Simulation summary

According to r²SCAN, RbBe$_2$F$_5$ (space group #150) has a formation enthalpy of -3.43 eV/atom.
At the r²SCAN+U level, GaF$_3$ (space group #140) shows a formation enthalpy of -2.90 eV/atom. Measurements on GaF3 (R-3c) find a formation enthalpy of -1163 kJ/mol (298 K).
According to r²SCAN, Mn$_4$Zn$_3$Ga (space group #123) has a formation enthalpy of -0.14 eV/atom.
According to r²SCAN, MgPdCd (space group P-3m1) has a formation enthalpy of -0.46 eV/atom.
At the r²SCAN+D4 level, La(OH)3 (space group P1) shows a formation enthalpy of -2.04 eV/atom. Measurements on La(OH)3 (P63/m) find a formation enthalpy of -345 kcal/mol.
According to r²SCAN+D4, C$_2$HO$_2$NS$_2$ (space group #14) has a formation enthalpy of -0.47 eV/atom.
At the r²SCANh level, Na$_2$Mn$_2$Cl$_7$ (space group #12) shows a formation enthalpy of -1.69 eV/atom.
According to r²SCAN, Ra$_4$Pa$_2$O$_9$ (space group #14) (no spin) has a formation enthalpy of -3.38 eV/atom.
At the r²SCAN level, U$_4$BeBN$_2$ (space group #160) shows a formation enthalpy of -0.74 eV/atom.
According to r²SCAN, LiLa$_2$Al$_3$ (space group #194) has a formation enthalpy of -0.41 eV/atom.
According to r²SCAN, NpZrF$_8$ (space group #98) has a formation enthalpy of -3.96 eV/atom.
According to GGA-PBE, LuIrGe (space group #62) has a formation enthalpy of -0.91 eV/atom.
At the r²SCAN0 level, AlBO3 (space group C2/c) shows a formation enthalpy of -2.99 eV/atom.
At the r²SCAN+U level, ZnNiF$_5$ (space group #5) shows a formation enthalpy of -2.13 eV/atom.
At the r²SCAN level, Ba3ZnS4 (space group P21/m) shows a formation enthalpy of -2.04 eV/atom.
At the LAK level, RbNa5P2 (space group Immm) shows a formation enthalpy of -0.41 eV/atom.
At the r²SCAN+rVV10 level, RbBrF$_4$ (space group #140) shows a formation enthalpy of -1.77 eV/atom.
At the r²SCAN level, Ba2Pb2Pa2O11 (space group Cmmm) shows a formation enthalpy of -2.68 eV/atom.
At the GGA-PBE level, VP$_2$O$_7$ (space group #4) shows a formation enthalpy of -2.19 eV/atom.
At the r²SCAN level, In$_2$ZrF$_6$ (space group #164) shows a formation enthalpy of -3.05 eV/atom.
At the r²SCAN level, ZrCoGe (space group #62) shows a formation enthalpy of -0.68 eV/atom.
According to r²SCAN+U, Li3Cu2FeO6 (space group C2/m) has a formation enthalpy of -1.52 eV/atom.
According to r²SCAN+D3, ZrI$_2$ (space group #12) has a formation enthalpy of -1.02 eV/atom. Measurements on ZrI2 (phase not stated) find a formation enthalpy of -62 kcal/mol, or -0.896 eV/atom (298 K).
According to r²SCAN, cubic Rb$_2$TiF$_6$ has a formation enthalpy of -3.52 eV/atom.
At the r²SCAN level, AmNiBN (space group #129) shows a formation enthalpy of -0.95 eV/atom.
At the r²SCAN level, Eu$_4$N$_2$HCl (space group #166) shows a formation enthalpy of -1.36 eV/atom.
At the r²SCAN level, AcTh2P2 (space group P4/nmm) shows a formation enthalpy of -1.36 eV/atom.
At the r²SCANh level, CaLaH$_5$ (space group #156) shows a formation enthalpy of -0.57 eV/atom.
According to r²SCAN+U, LiFe2F5 (space group Fddd) has a formation enthalpy of -2.61 eV/atom.
At the optB86b-vdW level, β-SnS (space group #63) shows a formation enthalpy of -0.53 eV/atom. As measured, SnS (Pnma) has a formation enthalpy of -100 kJ/mol (298 K).
At the GGA-PBE level, Mn$_4$W$_3$O$_{13}$ (space group #215) shows a formation enthalpy of -1.82 eV/atom.
According to r²SCAN+U, Sr$_5$Cr$_4$O$_9$ (space group #38) has a formation enthalpy of -2.58 eV/atom.